Calculated properties

[r2SCAN+rVV10] CdZnO2 in R3m: volume = 13.9 Å³/atom
[DFT-PBEsol] trigonal CdHgZnS3 in P3m1, -2.4% biaxial strain in the (0001) plane: volume = 22.4 Å³/atom
[SevenNet-0 (machine-learned potential)] monoclinic TiNbGeSi3 in C2, -1% uniaxial strain along [100]: volume = 15.0 Å³/atom
[DFT-PBE] rhombohedral ZnSiSe3 in R3c: volume = 21.0 Å³/atom